First-principles data

* Y₂ZrIn (P4/mmm, No. 123): r2SCAN yttrium electric field gradient (V_zz) -2.19 ×10²¹ V/m², EFG asymmetry parameter η at the Y site 0.00, zirconium electric field gradient (V_zz) 4.63 ×10²¹ V/m², EFG asymmetry parameter η at the Zr site 0.00, magnitude of the Zr quadrupole coupling constant 19.7 MHz, frequency of the uppermost Zr NQR line 5.91 MHz
* 1T-lithium vanadium disulfide: r2SCAN lithium electric field gradient (V_zz) -0.03 ×10²¹ V/m², vanadium electric field gradient (V_zz) -5.55 ×10²¹ V/m², EFG asymmetry parameter η at the V site 0.70, magnitude of the V quadrupole coupling constant 6.98 MHz, frequency of the uppermost V NQR line 1.42 MHz, sulfur electric field gradient (V_zz) -1.67 ×10²¹ V/m²